Calculated properties

We ran r2SCAN+rVV10 on Ca2SbBr (space group R-3m) and found that its ρ is 3.73 g cm⁻³, its E_hull (compound itself excluded from the hull) is 58 meV per atom and its cohesive energy of the solid is 3.78 eV atom⁻¹.